Calculated properties

Mg$_{2}$GeSiO$_{6}$ (space group R3), (0001) in-plane biaxial strain of -2%
functional: HSE06@PBE
calculated band gap: 6.96 eV